Computed values

Q: What does SevenNet-l3i5 (machine-learned potential) give for neutral nickel on the copper site (NiCu) in Co3Ni3Cu (P63/m) (28-atom cell, μ_i = μ_i(pure element))?
A: The ΔE_f is -0.3 eV.

Q: What does HSE12s give for a (110) slab of Fe4Ge (I4/m) (4.4-Å-thick slab)?
A: The magnetization M is 2.6 Bohr magnetons per atom.

Q: What does rVV10 give for Mo2Re2S5Te2Se (Pm)?
A: The volume per atom is 21 Å³/atom.

Q: What does mBEEF give for a cadmium substitutional on tin (CdSn) in LiNbO3-type ZnSnO3 (substitution level 1/8)?
A: The total spin moment m_s of the cell is 2 Bohr magnetons and the highest spin moment of any atom is 0.229 Bohr magnetons.

Task: estimate the HSE12s result for a neutral hafnium monovacancy (VHf) (site 3 of 3) in Hf5TaRu6 (Immm) (calculated in a cell of 24 atoms).
Answer: average DOS within approximately ±0.4 eV of the Fermi level 0.182 states/eV per atom

Task: estimate the DFT-PBEsol result for a neutral Ta vacancy (next to 3 C and 3 N) in TaNbCN (P3m1) (48-atom cell).
Answer: average DOS within approximately ±0.4 eV of the Fermi level 0.358 states/eV per atom

Task: estimate the optB88-vdW result for a neutral bismuth monovacancy (VBi) in AgInBi (F-43m) (24-atom cell, μ_i = μ_i(pure element)).
Answer: ΔE_f 0.4 eV

Task: estimate the MGGAC result for Zr substituting for Bi (site 2 of 2) in SrBi2O4 (C2/m) (1 in 8).
Answer: total spin moment m_s of the cell 1.001 Bohr magnetons